V at the Σ11 (332)[11̄0] symmetric tilt grain boundary in bcc Mo, on the most open Mo site of the GB, 1 solute/0.93 nm² / DFT (r2SCAN) (remark: this method missed its lab check) / segregation energy from a substitutional site in bulk Mo (negative if bound) 0.38 eV